- SrCuIn3 (space group I4mm), La substituting for Sr, 1 in 5: DFT-r2SCAN average distance from the dopant site to its 16 nearest neighbors 3.597 Å, lattice volume change on a per-atom basis -0.902 %
- NaBi2 (space group Fd-3m), Na-site K, doped with 12.5% potassium: DFT-r2SCAN (remark: doubtful: the k-mesh, or the interpolation on it, may be too coarse) average distance from the dopant site to its 16 nearest neighbors 3.975 Å, lattice volume change on a per-atom basis -0.870 %